First-principles data

Calculations on Sr₅BaSSe₃Te₂ [Cm, no. 8] (-0.8% uniaxial strain along [100]) with r2SCAN yield a lowest optical phonon at the zone centre (negative if imaginary) of 50.89 cm⁻¹.
Calculations on IrLiSe₂ [R3̄m, no. 166] (+1.5% biaxial strain in the (11-20) plane) with PET-OMAD-S (machine-learned potential) yield an energy relative to the unstrained cell of 2.303 meV/atom and a mean in-plane stress, positive in tension of 1.328 GPa.
With PBEsol, we obtain for HgKCsO₂ [I4mm, no. 107] (remark: without LO-TO splitting) a highest zone-center phonon frequency of 618 cm-1.
With SevenNet-0 (machine-learned potential), we obtain for Ti3NbC4 [R-3m] a formation energy of -0.84 eV/atom.